{"formula": "Hf5Zn3", "sg": "P4/mmm", "xc": "LDA", "near-Fermi-level density of states (DOS, window half-width ≈ 0.2 eV) [states/eV per atom]": 0.697}
{"formula": "Sc4RuPd2Zn", "sg": "R-3m", "xc": "LDA (VWN)", "remark": "doubtful: the k-mesh, or the interpolation on it, may be too coarse", "near-Fermi-level density of states (DOS, window half-width ≈ 0.2 eV) [states/eV per atom]": 0.584}
{"formula": "Fe2Mn2Pd3", "sg": "R3m", "xc": "r2SCAN", "remark": "not the ground state", "magnetization M [μB/atom]": 2.08}
{"formula": "Cd4SSe2Te", "sg": "P1", "case": "P1 order with 80% unlike pairs", "xc": "SCAN", "remark": "doubtful: it includes the strain energy of another functional's geometry", "energy difference ΔE with respect to the Cm ordered configuration [meV per atom]": -6.670}
{"formula": "Sr2MgSe3", "sg": "P-3m1", "case": "on the lattice of Sr2MgS3", "xc": "MS2", "directional harmonic mean hole mass ⟨1/mh*⟩⁻¹ [m_e]": 0.414}
{"formula": "CN6O", "sg": "Pnma", "case": "at 2 GPa", "xc": "r2SCANh", "calculated electronic band gap [eV]": 4.50}
{"formula": "Mo2CrTaN4", "sg": "P-3m1", "xc": "PBEsol", "lowest zone-centre optic mode frequency (negative when imaginary) [cm^-1]": 121.7}
{"formula": "C7H5NO5", "sg": "P-1", "case": "-0.8% biaxial strain in the (100) plane", "xc": "r2SCAN+D3(BJ)", "directional harmonic mean hole mass ⟨1/mh*⟩⁻¹ [m_e]": 3.320}
{"formula": "O6Si2Ti", "sg": "C222", "xc": "SCAN", "calculated electronic band gap [eV]": 4.69}
{"formula": "CuC2N3", "sg": "Pnma", "case": "+1% biaxial strain in the (001) plane", "xc": "r2SCAN", "remark": "doubtful", "average electron effective mass [m_e]": 0.60}
{"formula": "Al5As2NSb2", "sg": "R3m", "xc": "r2SCAN", "mean atomic volume [Å³ per atom]": 22.7}
{"formula": "C10H10Fe", "sg": "P2_1/c", "case": "at 4 GPa", "xc": "rVV10", "remark": "doubtful", "directional harmonic mean hole mass ⟨1/mh*⟩⁻¹ [m_e]": 7.732}
{"formula": "NiAgCu6", "sg": "Pmm2", "case": "+2% biaxial strain in the (010) plane", "xc": "PBEsol+DMFT", "largest paramagnetic-state d-shell local moment at long times [Bohr magnetons]": 0.201, "instantaneous d-shell moment (maximum over sites) [Bohr magnetons]": 0.984, "quasiparticle mass enhancement": 1.341}
{"formula": "CoCu4Al2", "sg": "I4mm", "xc": "r2SCAN", "ΔHf [eV per atom]": 0.02}
{"formula": "MnNa2O4Sn", "sg": "P2/m", "case": "no spin", "xc": "r2SCAN-L", "calculated electronic band gap [eV]": 0.00}
{"formula": "O6Sr2TaZr", "sg": "Fm-3m", "case": "on the lattice of Ba2ZrTaO6", "xc": "v2-sregTM", "near-Fermi-level density of states (DOS, window half-width ≈ 0.2 eV) [states/eV per atom]": 0.211}
{"formula": "In4PAsSb2", "sg": "C2", "xc": "r2SCANh", "calculated electronic band gap [eV]": 0.64}
{"formula": "CoF6Pt", "sg": "P-31c", "xc": "HSE06", "remark": "doubtful: it includes the strain energy of another functional's geometry", "ΔHf [eV per atom]": -1.87}
{"formula": "AlTe6Y3", "sg": "R-3", "xc": "SG4", "ΔHf [eV per atom]": -1.08}
{"formula": "Pb5S6Sn", "sg": "C2/m", "xc": "HSE06", "ΔHf [eV per atom]": -0.51}
{"formula": "calcium metaniobate", "sg": "C2/m", "xc": "MS-B86bl", "average electron effective mass [m_e]": 1.23}
{"formula": "rhombohedral Al4C3", "sg": "R-3m", "xc": "PBEsol+D3(BJ)", "calculated lowest direct band-gap energy E_dir [eV]": 1.935}
{"formula": "La2Ni9Y", "sg": "R-3m", "case": "+1.12% shear strain between [0001] and [1-100]", "xc": "vdW-DF-C09", "near-Fermi-level density of states (DOS, window half-width ≈ 0.4 eV) [states/eV per atom]": 1.000}
{"formula": "As2Sc3Se", "sg": "P6_3/mmc", "case": "-3% uniaxial strain along [0001]", "xc": "PET-OMat-S (machine-learned potential)", "mean atomic volume [Å³ per atom]": 20.5}
{"formula": "Ba2BiFO3", "sg": "P4/nmm", "xc": "BLYP+D3", "calculated electronic band gap [eV]": 1.33}
{"formula": "Ti2Si5C7", "sg": "R3m", "xc": "HSE06", "calculated lowest direct band-gap energy E_dir [eV]": 1.920}
{"formula": "LaLi2Rh", "sg": "Cmcm", "xc": "PBEsol", "near-Fermi-level density of states (DOS, window half-width ≈ 0.2 eV) [states/eV per atom]": 0.546}
{"formula": "C10H14O4Pt", "sg": "P-1", "case": "at 6 GPa", "xc": "DD-RSH-CAM", "calculated lowest direct band-gap energy E_dir [eV]": 4.734}
{"formula": "In2BAs3", "sg": "I4/mmm", "xc": "HSE06", "mean atomic volume [Å³ per atom]": 19.8}
{"formula": "Ca3In3MgSr", "sg": "R-3m", "case": "R-3m order with 50% unlike pairs", "xc": "SevenNet-0 (machine-learned potential)", "polycrystalline shear wave velocity [km s⁻¹]": 1.574, "elastic Debye temperature θD [K]": 168.9}
{"formula": "CsMgP", "sg": "P4/nmm", "xc": "mBEEF", "ΔHf [eV per atom]": -0.75}
{"formula": "Ba2PtNiS6", "sg": "Fm-3m", "xc": "r2SCAN", "near-Fermi-level density of states (DOS, window half-width ≈ 0.2 eV) [states/eV per atom]": 1.014, "Hill-averaged shear modulus GH [GPa]": 13.80, "Hill Young's modulus EH [GPa]": 39.10, "elastic modulus C11 [GPa]": 97.01, "elastic modulus C12 [GPa]": 68.99, "elastic modulus C44 [GPa]": 13.66}